Simulation summary

Within r2SCAN with HSE06 band edges, Mg_Al in Ga3AlO6 in P-1 (remark: further charges may be stable) is found to have a ZPL of the conduction-band-to-defect transition (initial charge state 0) of 3.35 eV, a lattice relaxation energy for electron capture by the 0 charge state of 1.13 eV, an average phonon energy for electron capture in charge state 0 of 60 meV, a lower bound on the Huang–Rhys factor S for electron capture in charge state 0 of 18.9, a classical CC-diagram barrier to nonradiative electron trapping by a defect of charge 0 of 1.08 eV and a photoluminescence peak energy for radiative recombination of a conduction-band electron with the defect in charge state 0 of 2.21 eV.
S vacancy in CoSbS in Pbca was studied in r2SCAN with HSE06 band edges (remark: further charges may be stable), where its ZPL (h⁺ capture at q = -1) equals 0.60 eV, its lattice relaxation energy for hole capture by the -1 charge state equals 0.05 eV, its photoluminescence peak energy for radiative recombination of a valence-band hole with the defect in charge state -1 equals 0.55 eV and its emission FWHM at 300 K for hole capture in charge state -1 equals 0.12 eV.
Fe_Si in sinoite (Si2ON2) was studied in r2SCAN with HSE06 band edges, where its ZPL of the conduction-band-to-defect transition (initial charge state 0) equals 4.88 eV, its lattice relaxation energy for electron capture by the 0 charge state equals 0.80 eV, its average phonon energy for electron capture in charge state 0 equals 104 meV, its lower bound on the Huang–Rhys factor S for electron capture in charge state 0 equals 7.7, its classical CC-diagram barrier to nonradiative electron trapping by a defect of charge 0 equals 5.20 eV and its photoluminescence peak energy for radiative recombination of a conduction-band electron with the defect in charge state 0 equals 4.08 eV.
Within r2SCAN+rVV10 with HSE06 band edges, Sn_Sb in YSbS3 in P21/m is found to have a ZPL of the conduction-band-to-defect transition (initial charge state 0) of 1.02 eV, a lattice relaxation energy for electron capture by the 0 charge state of 0.39 eV, an average phonon energy for electron capture in charge state 0 of 30 meV, a lower bound on the Huang–Rhys factor S for electron capture in charge state 0 of 12.7, a classical CC-diagram barrier to nonradiative electron trapping by a defect of charge 0 of 0.26 eV and a photoluminescence peak energy for radiative recombination of a conduction-band electron with the defect in charge state 0 of 0.64 eV.